crystal & symmetry & theory & theoretical bandgap [eV] \\
\hline
tetragonal LiAl7As6S2 & P-4m2, No. 115 & G0W0 with spin-orbit coupling & 2.64 \\
rhombohedral PdMo13S26 & R3, No. 146 & HSE06+D3 & 1.33 \\
orthorhombic CuGaTeS & I212121, No. 24 & DD-RSH-CAM with spin-orbit coupling & 1.46 \\
orthorhombic CaNb2O4 & Pbcn, No. 60 & DD-RSH-CAM with spin-orbit coupling & 2.37 \\
Ba3GeTe5 & I4/mcm & r²SCAN+rVV10 & 0.00 \\
monoclinic ZnSc4Hf(AsO4)6 & C2/m, No. 12 & r²SCAN & 1.47 \\
Mg2CuZn3 & P4332 & r²SCAN & 0.00 \\
monoclinic SrInSnBr5 & P21/c, No. 14 & HSE & 3.58 \\